Calculations on InWO4F (space group C2/m) with r2SCAN shifted to the HSE06 gap yield a refractive index at 589 nm for light polarized at 6° to a of 1.74, a refractive index (589 nm, nearly ⊥ ab plane) of 1.75 and a refractive index at 589 nm for light polarized along b of 1.77.